DFT results

1. BeAs2 (space group P21/c), (001) surface, 11.0 Å film: DFT (r2SCAN) ionization potential (IP) 5.28 eV
2. Ta6Ru7 (space group #166), neutral tantalum vacancy (VTa) (16-fold site), 52-atom cell: DFT (r2SCAN) density of states N(E) averaged over approximately EF ± 0.4 eV 1.059 states/eV per atom
3. Pd6Sn2Te (space group #189), neutral palladium vacancy (VPd) (12-fold site), 27-atom cell, from the pure elements: PET-OMat-S (machine-learned potential) formation energy E_f 0.66 eV
4. ordered Sn0.5Ge0.5Te, nanosheet: HSEsol theoretical widest gap in the density of states around EF 1.289 eV, theoretical E_gap (HOMO-LUMO) 1.289 eV
5. BaZrN2 (100) surface (space group #129), 10.3 Å film: HSE12s ionization potential (IP) 3.25 eV
6. LaY2In6 (10-10) surface (space group #191), 22.1 Å film: MS-PBEl (remark: doubtful) density of states N(E) averaged over approximately EF ± 0.2 eV 0.483 states/eV per atom
7. ordered Ta0.5Nb0.5W0.5Mo0.5, (110) surface slab, about 9 Å thick, with Ru for the outermost Mo: optPBE-vdW workfunction 4.64 eV
8. SrLaO4 (space group Cm), (010) surface, 4.1 Å film: hybrid DFT (HSE06) density of states N(E) averaged over approximately EF ± 0.2 eV 0.621 states/eV per atom
9. Mn2CoAl (space group F-43m), Zn substituting for Al, 25% Zn: r2SCAN+rVV10 theoretical E_gap (HOMO-LUMO) 0.000 eV
10. Cu3AsS4 (space group Pmn21), Hg substituting for Cu (site 1 of 2), 1 in 12: DFT (r2SCAN) lattice parameter a 7.513 Å, lattice parameter b 6.448 Å, length of lattice vector c 6.181 Å, average distance from the dopant site to its 4 nearest neighbors 2.559 Å, relative variation of the volume per atom 3.422 %
11. ordered Cd0.2Hg0.8Se0.4S0.6 (space group #5): hybrid DFT (HSE06) (remark: doubtful: it includes the strain energy of another functional's geometry) CdHg4Se5–CdHg4S5 mixing energy (I-4 endmembers as reference) 4.814 meV/atom
12. FePd3 (11-20) surface (space group #166), 5.4 Å film: hybrid DFT (HSE06) (remark: doubtful: the cells may be in different spin or electronic states, so their differences needn't come from the stated change) net spin moment 1.06 μB per atom